Calculations on cubic Cu2MnIn (No. 225) (double counting: following, bands: r2scan, kelvin: 600) with r²SCAN+DMFT at 600 K yield a sensitivity of the electrical resistivity to a factor-of-ten decrease in the assumed scattering rate of 15 %, a thermoelectric power factor S²σ of the paramagnetic phase at 600 K from DMFT of 5.8 μW/(cm K²) and an electronic thermal conductivity κe in the paramagnetic state at 600 K from DMFT of 23.4 W m-1 K-1.
Calculations on monoclinic bismuth dioxide (BiO2) (No. 15) with r²SCAN+rVV10 yield a r2SCAN phonon thermal conductivity in the a direction at 300 K from Boltzmann transport theory of 5.49 W m-1 K-1, a κph(300 K) parallel to b from the Peierls–Boltzmann equation at the r²SCAN level of 4.38 W m-1 K-1, a c-axis κ_lat at 300 K from first-principles Boltzmann transport (r²SCAN) of 5.75 W m-1 K-1, a phonon mean free path at 50% cumulative lattice thermal conductivity at 300 K (BTE, r2SCAN) of 20.0 nm, an average LTC at 300 K excluding isotope scattering, from r2SCAN Boltzmann transport calculations of 4.92 W m-1 K-1 and a four-phonon contribution to the total scattering rate of heat-carrying phonons at 300 K (BTE, r2SCAN) of 8.4 %.